DFT results

Pb segregated at the Σ7 (321)[-111] symmetric tilt grain boundary in fcc Au, one solute atom per 0.95 nm²; r2SCAN (remark: not checked against measurements); solute energy at the fracture surface, left in place after cleavage, relative to substitutional solution in bulk Au (negative = segregates) -1.32 eV